wurtzite AlN (P63mc), Li on Al's site next to a vacancy of N, charge -2, spin 1/2, about Cs symmetry, nucleus: Al with 3 N at 1.90 to 1.92 Å, with the most spin by r2SCAN on HSE06 geometries → quadrupole coupling constant C_Q(²⁷Al) -1.30 MHz, N↑ − N↓ in the atom's Voronoi cell 0.270 electrons
sapphire (Al₂O₃), Ge–Ca defect pair (Ge_{Al}–Ca_{Al}), charge +1, spin 1/2, about C1 symmetry, nucleus: Al with 6 O at 1.84 to 1.98 Å, 1.87 Å from the atom with the most spin by r2SCAN on HSE06 geometries → quadrupole coupling constant C_Q(²⁷Al) -1.17 MHz, N↑ − N↓ in the atom's Voronoi cell -0.004 electrons